Computed values

| compound | symmetry | method | remark | energy of mixing from SnPbGe2Se4 and SnPbGe2S4 in the Pm structure [meV/atom] |
|---|---|---|---|---|
| monoclinic SnPbGe₂Se₂S₂ | Pm | PET-OMat-S (machine-learned potential) | doubtful: it includes the strain energy of another functional's geometry | -10.07 |